Computed values

Mo(110) surface with a 1/2 ML (2×1) oxygen overlayer in threefold sites, C atom (bonded to 3 H and C; one of 3 alike) of intact adsorbed tBuCOOH, adsorption density 0.89 nm⁻² | RPBE ΔSCF on r2SCAN+rVV10 geometries (remark: not checked against measurements; the hole is probably overscreened in this small cell; a charge-transfer final state, so the main line may lie higher) | core-level C 1s binding-energy shift (relative to C bonded to 3 H and C in gaseous tBuCOOH, a mean over 3 such atoms, after adding the adsorbate-free surface's work function): -0.03 eV
SiH3SiHSiH3 adsorbed on Si-terminated C54-TiSi2(111) precovered with 10.3 CH3 per nm², 1.36 nm² cell | r2SCAN+rVV10//rev-vdW-DF2 (remark: the same calculation in rev-vdW-DF2 missed its lab check on clean surfaces; the surface itself rearranges; the layer has a lower arrangement that the search missed; may include a further rebuilding of the surface; it binds differently on the clean surface) | ΔΔE_ads vs. clean surface (positive = weaker binding): 1.75 eV
wurtzite GaN (P63mc), As on N's site next to B on Ga's site, charge +1, spin 1/2, about Cs symmetry, nucleus: As with 1 B at 2.22 Å and 3 Ga at 2.30 to 2.31 Å, part of the defect and with the most spin | HSE06 (remark: the isotropic part lacks core polarization; in a test radical the isotropic part was over 25% off the all-electron value) | ⁷⁵As hyperfine principal component A1 (ordered by increasing magnitude): -42.8 MHz | arsenic-75 hyperfine tensor eigenvalue with the middle absolute value: -43.1 MHz | largest-magnitude principal value of the ⁷⁵As hyperfine tensor: 459 MHz
surface reaction AlH(CH₃)₂F(ads) + RuF₄(ads) → Ru(CH₃)F₄(ads) + AlH(CH₃)F(ads) on Al/Ru-terminated RuAl(110) | optB88-vdW//rev-vdW-DF2 (remark: this method puts whole depositions too far uphill) | reaction energy with each species adsorbed separately: -0.48 eV
molybdenum disilicide (I4/mmm), fluorine hopping between interstitial positions, direction of maximum diffusivity, which lies in the (001) plane | RPBE + harmonic transition-state theory on rescaled r2SCAN geometries and vibrations (remark: not checked against measurements; most of the impurity would be trapped at vacancies, so a measured diffusivity would be lower) | common logarithm of the diffusion constant in m² s⁻¹ at 100 °C: -11.8 | common logarithm of the diffusion constant in m² s⁻¹ at 400 °C: -9.5 | common logarithm of the diffusion constant in m² s⁻¹ at 800 °C: -8.4 | effective activation energy of diffusivity, −kB d(ln D)/d(1/T), at 400 °C: 0.39 eV | log10 D0 (D0 in m²/s, T = 400 °C): -6.6
InAs (F-43m) with Sn on 6.25% of the As sites (1.1×10²¹ cm⁻³), periodic array of neutral dopants, at the undoped r2SCAN+rVV10 lattice, no spin-orbit coupling | r2SCAN (remark: not checked against measurements) | VBM energy of the doped crystal relative to the pristine VBM, after alignment at the host cores: 0.298 eV | valence-band-edge spectral weight after doping: 80 % | VBM weight on Sn: 15 % | CBM shift upon doping, with host-core alignment: 0.201 eV | conduction-band-edge spectral weight after doping: 95 % | Sn contribution to the conduction band minimum: 2.4 %
interstitial O near the orthorhombic Hf₀.₅Zr₀.₅O₂(100)/amorphous Al₂O₃ interface, 4.1 Å deep in the amorphous Al₂O₃ measured from interface #1, number of Al bonds 3 for charge 0 e and 3 for charge -2 e | HISS (remark: one site in one model; a metastable level in HSE06; the defect moves or rebonds away from this site; its depth differs with its charge; the same calculation in HSE06 missed its lab check) | trap level Et(0/-1) referenced to EV of orthorhombic Hf₀.₅Zr₀.₅O₂: 3.45 eV
bare monoclinic HfO2(001), Cl atom (bonded to Hf of the surface) of reacted Cl2 (split into Cl (on Hf) and Cl (on O)), coverage 0.95 per nm² | r2SCAN ΔSCF on r2SCAN+rVV10 geometries (remark: its lab check passed, but had no case like this; the surface is metastable, as it has a lower form; other products may be lower) | Cl 2p3/2 BE (vs. E_vac of the adsorbate-free surface, one-point calibration to experiment): 204.07 eV